amorphous multicomponent oxide with In, Ga and Zn cations in a mole ratio of 3:1:2, In atom (bonded to 6 O at 2.13 to 2.27 Å), defect-free, melt-quenched sample 5
functional: LAK on r2SCAN geometries
remark: such values missed their lab check, which had only other elements; a learned potential made the glass
¹¹⁵In C_Q: -104 MHz

solution-phase Si-Si bond oxidation of Si(OH)F2-SiH3 (Si cluster model, oxidizer: H2O2, solvent: water), 3 extra explicit H2O, [etchant] = 1 M, multistep oxidation pathway
functional: ωB97M-V/SMD//B3LYP-D4
remark: this method missed its lab check; the change with temperature is unreliable
maximum Gibbs energy rise from the reactants or any minimum to a later transition state at 80 °C: 87.5 kJ/mol
log10 of the reaction rate per bond in 1/s from the Eyring equation at 80 °C with 1 M etchant: -0.1

the gas-phase ligand exchange Ir(EtCp)(chd) + Al(CH3)3 → Ir(CH3)(chd) + Al(EtCp)(CH3)2, chd: 1,3-cyclohexadiene
functional: ωB97M-V//ωB97X-D3(BJ)
κ_Eckart (highest TS, 100 °C): 1
κ_Eckart (highest TS, 200 °C): 1
κ_Eckart (highest TS, 300 °C): 1
κ_Eckart (highest TS, 400 °C): 1

a regular Si-O bond near the interface of amorphous SiO2 on amorphous InGaZnO4 (model 2), 2.1 Å into the amorphous SiO2 from interface 1, total charge 0, reaction: Si-O + a free H atom → Si• + H-O
functional: LC-ωPBE
remark: one path at one site in one model; an end point may not be fully relaxed; the path dips below its start; not checked against measurements
energy of the initial state relative to the neutral site alone and a free H atom: 0.13 eV